crystal	symmetry	functional	net spin moment [μ_B/atom]
F1 Gd1 Se1	P4/nmm, no. 129	DFT-r2SCAN	2.33